Computed values

We ran r²SCAN on a (01-18)-oriented La4Sb3S surface [R-3m] and found that its surface energy is 0.5 J m-2.

When the (11-1) surface of AgCdInS3 [Cc] is calculated with r2SCAN+rVV10, the surface energy is 0.6 J m-2.

When a (121)-oriented Wadsley–Roth VNb9O25 surface is calculated with r²SCAN, the surface energy is 1.0 J m-2.

We ran r2SCAN+rVV10 on the (001) surface of Ag2HgGeTe3S [Cm] (remark: may be polar) and found that its surface energy is 0.7 J m-2.